ordered Cs₀.₂₅K₀.₇₅Cl [Cmmm], (010) plane strained biaxially by +4.5% by GGA-PBEsol → lowest optical-branch frequency at the BZ center (negative for an imaginary mode) 42.05 1/cm
ordered Ta₀.₇₅Nb₀.₂₅Rh [I4/mmm] by PET-OMat-S (machine-learned potential) → lowest optical-branch frequency at the BZ center (negative for an imaginary mode) 61.91 1/cm
TeI₃ [Cm], same cell size and shape as TeBr₃ by r2SCAN+D3(BJ) → lowest optical-branch frequency at the BZ center (negative for an imaginary mode) 37.09 1/cm
YPdP [P6₃/mmc], (0001) plane strained biaxially by +2% by r²SCAN → lowest optical-branch frequency at the BZ center (negative for an imaginary mode) 44.98 1/cm
Mn₂AuGe [P4/mmm] by HSE03 → lowest optical-branch frequency at the BZ center (negative for an imaginary mode) 56.46 1/cm
HfTi₅Mo₂Ga₄ [C2/m], under biaxial strain of +2.4% in the (001) plane, other dimensions fixed by r²SCAN → lowest optical-branch frequency at the BZ center (negative for an imaginary mode) 81.14 1/cm
bismuth dioxide [C2/c], under uniaxial strain of -1.6% in the [100] direction by r²SCAN → lowest optical-branch frequency at the BZ center (negative for an imaginary mode) 57.43 1/cm
ZnAl₂GeN₄ [Pm], same cell size and shape as ZnAl₂SnN₄ by PET-MAD-S 1.6+D3(BJ) (machine-learned potential) → lowest optical-branch frequency at the BZ center (negative for an imaginary mode) 150.8 1/cm
K₄H₂ClBr [P2/m], (001) plane strained biaxially by -3% by r²SCAN → lowest optical-branch frequency at the BZ center (negative for an imaginary mode) 57.39 1/cm
boron monosulfide [Fmm2] by vdW-DF3-opt2 → lowest optical-branch frequency at the BZ center (negative for an imaginary mode) 191.2 1/cm
HfRuRhGa [F4̄3m], under biaxial strain of +4.5% in the (001) plane, other dimensions fixed by PET-OMat-S (machine-learned potential) → lowest optical-branch frequency at the BZ center (negative for an imaginary mode) 129.7 1/cm
Ba₄PtP [P2/m], (010) plane strained biaxially by -1% by HSE06 → lowest optical-branch frequency at the BZ center (negative for an imaginary mode) 47.34 1/cm
Sc2HgIn [Fm-3m] by HISS → lowest optical-branch frequency at the BZ center (negative for an imaginary mode) 94.42 1/cm
TaNbRu [I4mm] by PET-MAD-S 1.6 (machine-learned potential) → lowest optical-branch frequency at the BZ center (negative for an imaginary mode) 147.2 1/cm
YPtAuAg [I4̄m2], under uniaxial strain of +1% in the [001] direction, other dimensions fixed by r²SCAN → lowest optical-branch frequency at the BZ center (negative for an imaginary mode) 84.44 1/cm
B2 rhodium aluminide [Pm3̄m], under uniaxial strain of +2% in the [110] direction by AM05 → lowest optical-branch frequency at the BZ center (negative for an imaginary mode) 273.9 1/cm
Sc₆AlN₇ [Immm], (001) plane strained biaxially by -0.8% by r²SCAN → lowest optical-branch frequency at the BZ center (negative for an imaginary mode) 33.50 1/cm
Cs₂HgGeSe₄ [I4̄2m], under uniaxial strain of -3.6% in the [110] direction, other dimensions fixed by GGA-PBEsol → lowest optical-branch frequency at the BZ center (negative for an imaginary mode) 35.93 1/cm, ε_∞ (isotropic average) 6.157, long-wavelength index of refraction (isotropic average) 2.481
Nb₉Fe₂Ru [C2/m], under biaxial strain of +2% in the (001) plane, other dimensions fixed by GGA-PBEsol → lowest optical-branch frequency at the BZ center (negative for an imaginary mode) 96.46 1/cm
strontium aluminate [Ama2] by GGA-PBEsol → lowest optical-branch frequency at the BZ center (negative for an imaginary mode) -29.87 1/cm, ε_∞ (isotropic average) 2.959, long-wavelength index of refraction (isotropic average) 1.720 [lab value: SrAl2O4 (P21): refractive index 1.649 (at 589 nm, least principal value)]
Ni₂In₃ [P3̄m1], (112̄0) plane strained biaxially by +2% by HSE06 → lowest optical-branch frequency at the BZ center (negative for an imaginary mode) 103.2 1/cm
β1-Cu3Al [Fm-3m], +0.75% uniaxial strain along [111] by PET-OMat-S (machine-learned potential) → lowest optical-branch frequency at the BZ center (negative for an imaginary mode) 149.3 1/cm
K₂CdZrO₄ [I4̄] by MACE-MPA-0 (machine-learned potential) (remark: doubtful: it relaxed to a cell whose proportions differ from the given one's by over 8%) → lowest optical-branch frequency at the BZ center (negative for an imaginary mode) 75.46 1/cm
Sr2CdO3 [Imm2], +2.4% biaxial strain in the (001) plane, other dimensions held by HSE06 (remark: doubtful: the cells may differ in a second way, such as a distortion that only some of them made, so their differences needn't come from the stated change) → lowest optical-branch frequency at the BZ center (negative for an imaginary mode) 85.78 1/cm